Computed values

| compound | space group | theory | result |
|---|---|---|---|
| Zn2ScO2(PO4) | C2/c | r2SCAN shifted to the HSE06 gap | refractive index in the long-wavelength limit 1.81; electronic part of the relative permittivity (εel) 3.29; n(589 nm) 1.84; birefringence Δn at long wavelengths 0.037; birefringence Δn at 589 nm 0.040; Abbe number Vd 43 |
| Mn₂RhGe | F4̄3m | r²SCAN | magnetic moment per atom 0.1 Bohr magnetons per atom |
| InGa₂Ge | R3̄m | r²SCAN | density of states at the Fermi level 0.43 per eV per atom |
| Lu₅Ni₁₉B₆ | P6/mmm | r²SCAN | average net Bader charge per Lu atom 1.67 e; average net Bader charge per Ni atom -0.33 e; average net Bader charge per B atom -0.35 e |
| Rb₂SrCeS₄ | P2/m | r2SCAN+rVV10 | E_f -2.0 eV per atom |
| marcasite-type FeSe₂ | Pnnm | r2SCAN shifted to the HSE06 gap | refractive index in the long-wavelength limit 3.79; electronic part of the relative permittivity (εel) 14.4; n(589 nm) 4.83; birefringence Δn at long wavelengths 0.461; birefringence Δn at 589 nm 0.892; optical absorption edge at 1 μm⁻¹ (direct transitions only) 2.20 eV |
| Mg₄In₃Ga₂ | C2/m | r²SCAN | Re(ε) at 633 nm -21; absorptive part ε2 of the complex permittivity for 633 nm light 30 |
| 1:2 ordered perovskite Ba₃CoNb₂O₉ | - | r2SCAN+U | m*_DOS (electrons) 0.84 m₀; conduction band effective density of states Nc at room temperature 1.9e+19 cm^-3; energy of the next same-spin conduction band above the lowest conduction band 0.41 eV; hole eff. mass 6.9 m₀; m*_DOS,h 8.4 m₀; effective density of states for holes at room temperature 6.1e+20 cm^-3 |
| YRhAu2 | I4/mmm | r²SCAN | interband part of Im ε(ω) at a photon energy of 3 eV 15; interband part of Im ε(ω) at a photon energy of 5 eV 8.6 |
| Y₈RhCu₂ | C2/m | r²SCAN | main component Vzz of the EFG tensor at Rh 5.14 ×10²¹ V/m²; quadrupole asymmetry parameter for rhodium 0.70; main component Vzz of the EFG tensor at Cu -4.12 ×10²¹ V/m²; quadrupole asymmetry parameter for copper 0.68; Cu quadrupolar coupling magnitude 21.9 MHz; max. NQR freq. (Cu) 11.8 MHz |
| Y5Ni2Se2 | Cmce | r²SCAN | mean imaginary part of the interband dielectric function from 800 to 2500 nm 25 |
| GdMnTeO₆ | C2/c | r2SCAN+U | average Bader volume per Gd atom 15.1 Å3; average Bader volume per Mn atom 7.9 Å3; average Bader volume per Te atom 8.4 Å3; average Bader volume per O atom 13.9 Å3 |
| SrMn2Ge2 | I4/mmm | r²SCAN | G 50.6 GPa; tensile modulus 120 GPa; Poisson's ratio ν 0.18; volumetric mass density 5.62 g cm⁻³; bulk modulus under hydrostatic loading 63.1 GPa; elastic anisotropy index Aᵁ 0.17 |
| Mn(H₂PO₄)₂·2H₂O | P2₁/c | r2SCAN+U+rVV10 | magnetic moment per atom 0.0 Bohr magnetons per atom |
| SrPu₂H₈ | C2/m | r²SCAN | average net Bader charge per Sr atom 1.48 e; average net Bader charge per Pu atom 1.72 e; average net Bader charge per H atom -0.61 e |
| Ti₄BiSb | I4mm | r²SCAN | ρλ figure of merit along the worst transport axis 131 ×10⁻¹⁶ Ω m²; spin polarisation of the current 23 % |